{"compound": "p(2×1)-O/Mo(110) (0.5 ML, threefold hollow)", "system": "N atom (in C2H6N; bonded to 2 C, and to 2 Mo of the surface) of reacted Ta(NMe2)5 (split into C8H24N4Ta (on Mo and O) and C2H6N (on Mo)), coverage 0.89 per nm²", "method": "PBEsol ΔSCF on r²SCAN+rVV10 geometries", "remark": "not checked against measurements; other products may be lower", "N 1s CLS vs. the average over distinct N sites bonded to 2 C and Ta in gaseous pentakis(dimethylamido)tantalum(V), aligned to the vacuum level by adding the adsorbate-free slab's work function [eV]": 0.71}
{"compound": "bare a-InGaZnO4", "system": "N atom (bonded to 2 C and Sn, and to In of the surface) of intact adsorbed Sn(NMe2)4, coverage 0.86 per nm²", "method": "r²SCAN ΔSCF on r²SCAN+rVV10 geometries", "remark": "not checked against measurements; one small patch, and a learned potential made the glass", "N 1s XPS peak shift in binding energy, referenced to the N site bonded to 2 C and Sn in the gas-phase TDMASn precursor [eV]": 0.61, "initial-state N 1s binding-energy shift vs. N bound to 2 C and Sn in gas-phase TDMASn [eV]": 1.96, "final-state (screening) part of the N 1s shift (relative to N bonded to 2 C and Sn in gaseous Sn(NMe2)4) [eV]": -1.35}
{"compound": "Si3N4 (amorphous, 4.3 NH2 + 4.3 NH per nm²)", "system": "N atom (bonded to 2 C and Ti; one of 3 alike) of intact adsorbed Ti(NMe2)4, coverage 0.86 per nm²", "method": "HSE06 ΔSCF on r²SCAN+rVV10 geometries", "remark": "not checked against measurements; one small patch, and a learned potential made the glass; the surface is metastable, as it has a lower form; partly dissociated, with a bond stretched by over 18%; a bond of the surface opens", "N 1s core-level shift with respect to N bound to 2 C and Ti in gaseous Ti(NMe2)4 [eV]": -0.48}
{"compound": "(101) face of alpha-cristobalite SiO2 carrying 4.9 hydroxyls per square nanometre as single silanols", "system": "N atom (in Cl3H2MoN; bonded to 2 H and Mo) of the adsorbed product of the step O-MoCl4* + NH3 → O-MoCl3(NH2)* + HCl (earlier: MoCl5 binds at O-H and loses Cl as HCl), coverage 0.61 per nm²", "method": "PBEsol ΔSCF on r²SCAN+rVV10 geometries", "remark": "not checked against measurements; the product may have lower forms", "N 1s chemical shift referenced to the nitrogen atom bonded to 3 H in the free NH3 molecule [eV]": -1.08}
{"compound": "bare monoclinic ZrO2(-111)", "system": "N atom (bonded to 2 H and C, and to Zr of the surface; donating an H bond to O) of intact adsorbed aniline, coverage 0.75 per nm²", "method": "PBEsol ΔSCF on r²SCAN+rVV10 geometries", "remark": "not checked against measurements", "N 1s binding energy shift relative to N bonded to 2 H and C in gas-phase aniline [eV]": -0.04}
{"compound": "monoclinic HfO2", "space_group": "P21/c", "system": "(H_i + N_O) complex, charge +2, on the O site with 3 Hf at 2.04 to 2.14 Å, atom: N with 1 H at 1.02 Å, 1 O at 1.49 Å and 2 Hf at 2.17 to 2.27 Å, part of the defect", "method": "PBEsol ΔSCF on r²SCAN geometries", "remark": "such values missed their lab check", "N 1s core-level binding energy shift relative to substitutional N on the O site in charge state -1 [eV]": 4.45}
{"compound": "bare Ru(0001) surface", "system": "N atom (bonded to 2 C, and to Ru of the surface) of intact adsorbed 1,2,4-triazole, coverage 0.99 per nm²", "method": "RPBE ΔSCF on r²SCAN+rVV10 geometries", "remark": "not checked against measurements", "core-level N 1s binding-energy shift (relative to N bonded to 2 C in gaseous triazole, after adding the adsorbate-free surface's work function) [eV]": -1.65}
{"compound": "bare Ir(111)", "system": "N atom (bonded to 2 C and Si, and to Ir of the surface) of intact adsorbed SiMe3(NMe2), coverage 0.98 per nm²", "method": "r²SCAN ΔSCF on r²SCAN+rVV10 geometries", "remark": "not checked against measurements", "N 1s BE shift from N attached to 2 C and one Si in TMSDMA vapor, after addition of the adsorbate-free substrate's work function [eV]": 0.91, "initial-state N 1s CLS (ref.: N bonded to 2 C and Si in gas-phase DMATMS, work function Φ of the adsorbate-free surface added) [eV]": 3.65, "N 1s binding energy shift due to final-state screening (reference: nitrogen attached to 2 C and one Si in an isolated SiMe3(NMe2) molecule, after addition of the work function of the surface without adsorbate) [eV]": -2.74}
{"compound": "GaN", "system": "(H_i + Ge_Ga) complex, charge 0, atom: N with 3 Ga at 1.98 Å and 1 Ge at 2.02 Å, 2.0 Å from the defect", "method": "r²SCAN ΔSCF", "remark": "such values missed their lab check", "N 1s core-level binding energy shift from the defect-free crystal [eV]": 0.19, "initial-state component of the nitrogen 1s XPS chemical shift, referenced to the defect-free host [eV]": 0.34, "final-state contribution to the N 1s core-level shift relative to the perfect crystal [eV]": -0.15}
{"compound": "AlN", "system": "point defect Mo_Al, charge +3, atom: N with 1 Mo at 1.87 Å and 3 Al at 2.02 Å, 1.9 Å from the defect", "method": "HSE06 ΔSCF on r²SCAN geometries", "remark": "such values missed their lab check", "N 1s core-level binding energy shift from the defect-free crystal [eV]": 2.94}
{"compound": "Si0.5Ge0.5(100)-(2×1), with one H on each dimer atom", "system": "N atom (in C9H24HfN3; bonded to 2 C and Hf; one of 3 alike) of the adsorbed product of the step Si-H* + Hf(NEtMe)4 → Si-Hf(NEtMe)3* + HNEtMe, coverage 0.82 per nm²", "method": "HSE06 ΔSCF on r²SCAN+rVV10 geometries", "remark": "not checked against measurements; one random arrangement of the alloy; the product may have lower forms", "change in N 1s binding energy from its value for N bonded to 2 C and one Hf in tetrakis(ethylmethylamido)hafnium(IV) vapour [eV]": -0.12}
{"compound": "bare W(110) surface", "system": "N atom (in C8H22MoN4; bonded to 2 C and Mo) of reacted Mo(NMe2)4 (split into C8H22MoN4 (on W) and 2 × H (on W)), coverage 0.88 per nm²", "method": "PBEsol ΔSCF on r²SCAN+rVV10 geometries", "remark": "not checked against measurements; other products may be lower; a charge-transfer final state, so the main line may lie higher", "core-level N 1s binding-energy shift (relative to N bonded to 2 C and Mo in gaseous Mo(NMe2)4, after adding the adsorbate-free surface's work function) [eV]": -0.88}
{"compound": "bare (100) face of TiN", "system": "N atom (in C4H12NSi; bonded to 2 C and Si, and to Ti of the surface) of the adsorbed product of the step SiMe2(NMe2)2 → SiMe2(NMe2)* + NMe2*, coverage 0.86 per nm²", "method": "r²SCAN ΔSCF on r²SCAN+rVV10 geometries", "remark": "not checked against measurements; the product may have lower forms; the hole is probably overscreened in this small cell", "ΔBE(N 1s) vs. N bonded to 2 C and Si in Me2Si(NMe2)2(g) after adding Φ of the adsorbate-free surface [eV]": -1.44, "final-state (screening) part of the N 1s shift (relative to N bonded to 2 C and Si in gaseous SiMe2(NMe2)2, after adding the adsorbate-free surface's work function) [eV]": -2.15}
{"compound": "bare Cu(111) surface", "system": "N atom (bonded to 3 H, and to Cu of the surface) of intact adsorbed NH3, coverage 1.14 per nm²", "method": "r²SCAN ΔSCF on r²SCAN+rVV10 geometries", "remark": "not checked against measurements", "EB(N 1s) + Φ(adsorbate-free surface) − EB(N 1s of N bonded to 3 H in gas-phase NH3) [eV]": -0.63, "initial-state component of the N 1s XPS chemical shift with respect to N coordinated by 3 H in gaseous NH3, after addition of the adsorbate-free substrate's work function [eV]": 2.75, "core-hole screening part of ΔEB(N 1s) relative to N coordinated by 3 H in NH3(g), with the adsorbate-free work function Φ added [eV]": -3.38}
{"compound": "bare alpha-Al2O3 (0001)", "system": "N atom (in C4H12NSi; bonded to 2 C and Si, and to Al of the surface) of the adsorbed product of the step SiMe2(NMe2)2 → SiMe2(NMe2)* + NMe2*, coverage 0.73 per nm²", "method": "HSE06 ΔSCF on r²SCAN+rVV10 geometries", "remark": "not checked against measurements; the product may have lower forms", "nitrogen 1s core-level shift (CLS) vs. the N atom with 2 C and one Si as nearest neighbours in the free SiMe2(NMe2)2 molecule [eV]": 1.01}
{"compound": "clean Si(100)-p(2×2) surface with asymmetric dimers", "system": "N atom (bonded to 2 C and Si, and to Si of the surface) of intact adsorbed SiMe3(NMe2), coverage 0.85 per nm²", "method": "r²SCAN ΔSCF on r²SCAN+rVV10 geometries", "remark": "not checked against measurements", "shift in nitrogen 1s binding energy from its value for N bonded to 2 C and one Si in N,N-dimethyltrimethylsilylamine vapour [eV]": 1.71, "N 1s BE shift (initial-state only, vs. N bound to 2 C and Si in TMSDMA gas) [eV]": 3.90, "electronic relaxation component of the N 1s core-electron binding energy (CEBE) shift from N coordinated by 2 C and one Si in gas-phase N,N-dimethyltrimethylsilylamine [eV]": -2.19}
{"compound": "sinoite (Si2N2O)", "system": "(H_i + P_Si) complex, charge -2, atom: N with 1 H at 1.08 Å and 2 Si at 1.68 to 1.69 Å, 1.1 Å from the defect", "method": "r²SCAN ΔSCF", "remark": "such values missed their lab check", "N 1s core-level binding energy shift from the defect-free crystal [eV]": -1.89, "initial-state component of the nitrogen 1s XPS chemical shift, referenced to the defect-free host [eV]": -1.94, "final-state contribution to the N 1s core-level shift relative to the perfect crystal [eV]": 0.05}
{"compound": "Si(111) with an overlayer of Si3N4", "system": "N atom (bonded to 2 Si at 1.65 to 1.67 Å with an angle of 120°; 0.0 Å from the defect's centre; 0.8 Å into the amorphous Si3N4 from the interface) at an N dangling bond (backed by two Si) (charge -1; 0.8 Å into the amorphous Si3N4 from the interface) in a stack", "method": "PBEsol ΔSCF on HSE06 geometries", "remark": "atoms' shifts narrowly missed their lab check; one small model of the interface", "core-level shift (CLS) of N 1s from its mean binding energy inside the pristine (defect-free) amorphous Si3N4 [eV]": -2.68, "ΔE_init(N 1s) relative to the mean binding energy inside defect-free a-Si3N4 [eV]": -1.83, "final-state contribution to the N 1s core-level shift relative to the mean line inside defect-free amorphous Si3N4 [eV]": -0.85}
{"compound": "Al0.25Ga0.75N capped with Si3N4 on its polar surfaces", "system": "N atom (bonded to 2 Si at 1.73 to 1.78 Å and 1 Ga at 2.01 Å; 2.7 Å from the defect's centre; 1.4 Å into the amorphous Si3N4 from the interface at the metal face (0001) of Al0.25Ga0.75N) at interstitial H (charge -1; 0.9 Å into the amorphous Si3N4 from the interface at the metal face (0001) of Al0.25Ga0.75N) in a stack", "method": "r²SCAN ΔSCF on HSE06 geometries", "remark": "atoms' shifts narrowly missed their lab check; one small model of the interface; a bond of the stack has broken; includes this model's interface dipole", "N 1s XPS peak shift towards higher binding energy from the mean peak position inside defect-free Al0.25Ga0.75N [eV]": -0.46}
{"compound": "pristine NiSi(010) in the Pnma setting with b as the smallest lattice parameter", "system": "N atom (bonded to 2 C and Si; one of 2 alike) of intact adsorbed SiH(NMe2)3, coverage 0.89 per nm²", "method": "RPBE ΔSCF on r²SCAN+rVV10 geometries", "remark": "not checked against measurements; the thin slab distorts; the surface is metastable, as it has a lower form; at best metastable, as a reacted form is lower; the hole is probably overscreened in this small cell", "N 1s binding energy shift with respect to N bound to 2 C and one Si in gaseous tris(dimethylamino)silane after addition of the adsorbate-free substrate's work function [eV]": -0.32}